{"formula": "InSiSe3", "sg": "P-31m", "case": "selenium-site bromine (Br_Se)", "xc": "r²SCAN+rVV10 with HSE06 band edges", "remark": "further charges may be stable", "number of unpaired electrons per defect of charge +1": 0.00, "number of unpaired electrons per defect of charge 0": 1}
{"formula": "AlRhO3", "sg": "P63/mmc", "case": "(10-10) surface, ending in AlO2 over Rh2O2", "xc": "r²SCAN", "specific surface energy [J/m^2]": 1.98}
{"formula": "Y3IrO6", "sg": "R-3", "case": "yttrium-site magnesium (Mg_Y)", "xc": "r²SCAN with HSE06 band edges", "remark": "further charges may be stable", "ZPL (e⁻ capture at q = 0) [eV]": 2.89, "relaxation energy for electron capture in charge state 0 [eV]": 0.72, "mean phonon energy of the q → q − 1 electron-capture transition with q = 0 [meV]": 71, "lower bound on the electron–phonon coupling strength (Huang–Rhys S) for electron capture at defect charge 0": 10.2, "classical electron capture barrier for charge state 0 [eV]": 1.61, "emission maximum assuming radiative electron capture by a center of charge 0 [eV]": 2.16}
{"formula": "Ba2Ge2Te5", "sg": "Pna21", "case": "Ge vacancy, site 4a at 0.06 0.52 0.36, in the growth that favours it most", "xc": "r²SCAN+rVV10 with HSE06 band edges", "remark": "further charges may be stable", "defect formation energy at the valence band maximum (q = +2) [eV]": 0.49, "defect formation energy at the valence band maximum (q = +1) [eV]": 1.00, "defect formation energy at the valence band maximum (q = 0) [eV]": 1.36, "defect formation energy at the valence band maximum (q = -1) [eV]": 2.38, "defect formation energy at the valence band maximum (q = -2) [eV]": 3.41}